Computed values

Q: What does r2SCAN meta-GGA give for an O atom (bonded to 3 In and 1 Zn; 3.25 Å from the defect) at an O vacancy holding one H (charge -1; as H on metal; the missing O was bonded to 2 In and 1 Zn; nearest metals Ga at 1.1 Å, Zn at 1.8 Å, Zn at 2.0 Å, In at 3.3 Å and Zn at 3.4 Å) in non-crystalline In–Ga–Zn oxide with [In]:[Ga]:[Zn] = 3:1:1 (remark: not checked against measurements; a learned potential made the glass; it may ionize in a larger cell; metals trap two of the electrons, and in HSE06 such forms are almost never as stable as charge +1; without the cell's charged background, about 0.2 eV higher per unit of positive charge; with the core hole its sign may differ)?
A: The initial-state O 1s binding-energy shift (relative to its element's mean in the defect-free film) is 0.41 eV and the initial-state O 1s binding-energy shift (relative to the same atom without the defect) is 0.04 eV.